Simulation summary

PBEsol gives a slab model of the (11-20) surface of ZrAuGa (approximately 9 Å thick) a mean density of states in a window of roughly ±0.2 eV centred on E_F of 0.924 states/eV per atom. r2SCAN+SOC predicts that the neutral Vac_Mg defect (6-fold site) in orthorhombic Mg₅PdZn₂ (space group Fmmm) (supercell of 32 atoms) has a mean density of states in a window of roughly ±0.4 eV centred on E_F of 0.326 states/eV per atom.